First-principles data

GaSnSe2 (I4/mcm, tetragonal) | r2SCAN+rVV10 | Fermi-level density of states g(EF) in the presence of SOC: 0.30 per eV per atom
BaLa2Rh (R-3m, rhombohedral) | r²SCAN | formation energy: -0.42 eV/atom
MgRh2IrO6 (R3, rhombohedral) | r2SCAN shifted to the HSE06 gap | theoretical E_onset − Eg: 0.04 eV | E_onset (direct absorption, α = 10/μm): 1.81 eV | optical absorption coefficient for vertical transitions at a wavelength of 589 nm: 27 per μm | ideal solar cell efficiency for a 0.5 μm thick absorber with direct absorption only: 26.2 %
RbHTeOF4 (C2/c) | r²SCAN | zz component of the Rb electric-field-gradient tensor in its principal axis system: 2.69 ×10²¹ V/m² | EFG asymmetry parameter η at the Rb site: 0.65 | unsigned quadrupole coupling constant (QCC) of Rb: 8.68 MHz | highest nuclear quadrupole resonance frequency of rubidium: 4.63 MHz | zz component of the H electric-field-gradient tensor in its principal axis system: 3.36 ×10²¹ V/m² | EFG asymmetry parameter η at the H site: 0.12
Ba3PbV4O14 (P-1, triclinic) | r²SCAN | electron band mass: 11.00 m_e
Ta4GaAl (P4/mcc, tetragonal) | r²SCAN | imaginary part of the interband dielectric function at 3 eV: 18 | imaginary part of the interband dielectric function at 5 eV: 10
scheelite-type NH4TcO4 | HSE | theoretical bandgap energy: 4.85 eV
YRh3In2 (P-3m1) | r²SCAN | formation energy: -0.71 eV/atom